First-principles data

bare RuAl(110) surface, I atom (bonded to H, and to 2 Ru of the surface) of intact adsorbed HI, 1.00 nm⁻² coverage / r2SCAN ΔSCF on r2SCAN+rVV10 geometries (remark: its lab check passed, but had no case like this; at best metastable, as a reacted form is lower) / I 3d5/2 binding energy (referenced to the Fermi level, calibrated to one measured line): 621.03 eV
bare Si(100), with buckled dimers (p(2×2)), I atom (bonded to Hf, and to Si of the surface; one of 2 alike) of intact adsorbed HfI4, coverage 0.85 per nm² / HSE06 ΔSCF on r2SCAN+rVV10 geometries (remark: its lab check passed, but had no case like this) / BE(I 3d5/2) relative to E_vac of the surface prior to adsorption (single-line experimental calibration): 625.31 eV
clean Ru(0001) surface, I atom (in I3Ti; bonded to Ti, and to 3 Ru of the surface; one of 3 alike) of reacted TiI4 (split into I3Ti (on Ru) and I (on Ru)), 0.99 nm⁻² coverage / RPBE ΔSCF on r2SCAN+rVV10 geometries (remark: its lab check passed, but had no case like this; other products may be lower) / I 3d5/2 binding energy (referenced to the Fermi level, calibrated to one measured line): 620.32 eV
hydroxylated (1̄11) surface of monoclinic HfO₂ with 2.3 terminal and 2.3 bridging OH groups per nm², I atom (in HfI3; bonded to Hf) of reacted HfI4 (split into HfI3 (on Hf and O) and I (on Hf)), 0.76 nm⁻² coverage / PBEsol ΔSCF on r2SCAN+rVV10 geometries (remark: its lab check passed, but had no case like this; other products may be lower) / BE(I 3d5/2) relative to E_vac of the surface prior to adsorption (single-line experimental calibration): 624.30 eV
clean Cu(111) surface, I atom (in H2ISi; bonded to Si, and to 3 Cu of the surface) of reacted SiH2I2 (split into H2ISi (on Cu) and I (on Cu)), 1.14 nm⁻² coverage / RPBE ΔSCF on r2SCAN+rVV10 geometries (remark: its lab check passed, but had no case like this; other products may be lower) / I 3d5/2 binding energy (referenced to the Fermi level, calibrated to one measured line): 619.86 eV
a-Al₂O₃ with OH coverage of 7.2 nm⁻², I atom (bonded to Ti) of intact adsorbed TiI4, 0.90 nm⁻² coverage / HSE06 ΔSCF on r2SCAN+rVV10 geometries (remark: its lab check passed, but had no case like this; one small patch, and a learned potential made the glass; the surface is metastable, as it has a lower form; partly dissociated, with a bond stretched by over 18%; a bond of the surface opens) / BE(I 3d5/2) relative to E_vac of the surface prior to adsorption (single-line experimental calibration): 623.41 eV
0.25 ML O(fcc)/Ir(111)-(2×2), I atom (bonded to Hf, and to 2 Ir of the surface; one of 2 alike) of intact adsorbed HfI4, 0.98 nm⁻² coverage / RPBE ΔSCF on r2SCAN+rVV10 geometries (remark: its lab check passed, but had no case like this; partly dissociated, with a bond stretched by over 18%; at best metastable, as a reacted form is lower; a bond of the surface opens) / I 3d5/2 binding energy (referenced to the Fermi level, calibrated to one measured line): 619.50 eV
bare NiAl(110) surface, I atom (bonded to 2 Ni of the surface; one of 2 alike) of intact adsorbed SiH2I2, 1.08 nm⁻² coverage / RPBE ΔSCF on r2SCAN+rVV10 geometries (remark: its lab check passed, but had no case like this; partly dissociated, with a bond stretched by over 18%) / I 3d5/2 binding energy (referenced to the Fermi level, calibrated to one measured line): 620.06 eV
β-Si₃N₄(0001) slab terminated by 6.0 NH₂ and 6.0 NH per square nanometer of surface, I atom (in H2ISi; bonded to Si) of the adsorbed product of the step N-H* + SiH2I2 → N-SiH2I* + HI, 0.67 nm⁻² coverage / HSE06 ΔSCF on r2SCAN+rVV10 geometries (remark: its lab check passed, but had no case like this; the product may have lower forms) / BE(I 3d5/2) relative to E_vac of the surface prior to adsorption (single-line experimental calibration): 624.49 eV
clean Mo(110) surface, I atom (bonded to 3 Mo of the surface; one of 2 alike) of reacted SiH2I2 (split into Si (on Mo), 2 × H (on Mo) and 2 × I (on Mo)), 0.89 nm⁻² coverage / RPBE ΔSCF on r2SCAN+rVV10 geometries (remark: its lab check passed, but had no case like this; other products may be lower) / I 3d5/2 binding energy (referenced to the Fermi level, calibrated to one measured line): 620.24 eV
amorphous SiO2 with 4.1 Si-CH3 per nm², I atom (bonded to Si of the surface) of reacted HfI4 (split into HfI3 (on O) and I (on Si)), coverage 0.69 per nm² / r2SCAN ΔSCF on r2SCAN+rVV10 geometries (remark: its lab check passed, but had no case like this; one small patch, and a learned potential made the glass; other products may be lower) / BE(I 3d5/2) relative to E_vac of the surface prior to adsorption (single-line experimental calibration): 624.96 eV